Compound	Space group	System	Method	Remark	Result
Au4InSn2	Pbam	-	DFT (PBEsol)	doubtful	density of states within about 0.4 eV of the Fermi level 0.321 states/eV per atom
cubic IrPTe	P213	-	HISS	-	calculated smallest direct gap 2.671 eV; hole mass (harmonic mean over directions) 0.307 m_e
rhombohedral La8Sb5S3	R-3m	-	r²SCAN+D3(BJ)-ATM	-	density of states within about 0.4 eV of the Fermi level 0.377 states/eV per atom
α-CuI2O6	-	sulfur incorporated on the oxygen sublattice (SO) (site 3 of 6), 1 in 24	PBEsol+D3(BJ)+U	-	net spin moment of the cell 3.999 μB; largest spin moment on one atom 0.691 μB
trigonal AlAgS2	P3m1	carbon incorporated on the sulfur sublattice (CS) (4-fold site), 1 in 18	hybrid DFT (HSE06)	doubtful: it includes the strain energy of another functional's geometry	substitution energy 6.58 eV
tetragonal MnN	-	nickel incorporated on the manganese sublattice (NiMn), 1 in 16	hybrid DFT (HSE06)	doubtful	net spin moment of the cell 2.671 μB
orthorhombic Mo2WNb3	Imma	(001) surface plane, 6.8 Å film	PET-OMAD-S (machine-learned potential)	-	surface energy 2.82 J/m²
orthorhombic TaBa2RbO5	Immm	(100) surface plane, 8.1 Å film	hybrid DFT (HSE06)	-	electron affinity 0.82 eV